First-principles data

r²SCAN gives LaMnN2 in C2 a maximum spin moment within an atomic sphere of 3.07 μ_B.